A (110)-oriented surface of intermetallic HfPdBi [I4mm] (11.9 Å thick) was studied in PBE, where its DOS within ~0.2 eV of EF equals 0.721 states/eV per atom.